* MgZnO2 (P-4m2): MACE-MPA-0 (machine-learned potential) bulk modulus B_0 120 GPa
* MgGeN2 (R-3m), on the lattice of MgSnN2: DFT-PBEsol bulk modulus B_0 83 GPa
* WMoTe4 (P-6m2): DFT (LDA) bulk modulus B_0 46 GPa
* rock-salt indium antimonide (Fm-3m, no. 225): PET-OMat-S (machine-learned potential) bulk modulus B_0 44 GPa [experiment: InSb (zincblende, F-43m): bulk modulus 47 GPa]
* Y2ScGaN4 (P2/m, no. 10): PET-OMAD-S+D3(BJ) (machine-learned potential) bulk modulus B_0 179 GPa
* InAlPSb (P3m1, no. 156), with the lattice vectors of InAlAsSb: DFT-PBEsol bulk modulus B_0 46 GPa
* silver indium sulfide (I-42d, no. 122), with the lattice vectors of AgInSe2: r2SCAN+D3(BJ) bulk modulus B_0 30 GPa [experiment: unstrained AgInS2 (chalcopyrite, I-42d): bulk modulus 54.1 GPa]
* germanium-II: PET-MAD-S 1.6 (machine-learned potential) bulk modulus B_0 74 GPa [experiment: Ge (Fd-3m): bulk modulus 77 GPa (298 K)]
* ordered Ta0.5Nb0.5N (P3m1, no. 156): PET-MAD-S 1.6 (machine-learned potential) bulk modulus B_0 238 GPa
* NaP2SbSe6 (C2, no. 5): MACE-MPA-0+D3(BJ) (machine-learned potential) bulk modulus B_0 25 GPa
* TiWAl6 (P4/mmm): EAM (force field) (remark: doubtful: it relaxed to a cell whose proportions differ from the given one's by over 8%) bulk modulus B_0 83 GPa
* ordered Au3Sn0.5Ge0.5 (Pmm2, no. 25): PET-OMAD-S (machine-learned potential) bulk modulus B_0 126 GPa